Calculations on MnPtNi4 in C2/m with MACE-MPA-0 (machine-learned potential) (remark: without LO-TO splitting) yield a highest phonon wavenumber at q = 0 (without LO–TO splitting) of 246 1/cm.